Calculated properties

HSE06 on r2SCAN geometries run on heavily antimony-doped Si₃Ge (P-4m2) with 4.17% silicon-site substitution (1.5×10²¹ cm⁻³), ordered alloy, periodic array of neutral dopants, site beside 2 Si and 2 Ge, at the undoped r2SCAN lattice, site symmetry mm2, no spin-orbit coupling (remark: this method missed its lab check; another form is close in energy, and other methods may prefer it) finished: theoretical bandgap shift upon doping, measured between the host-like band edges = -0.069 eV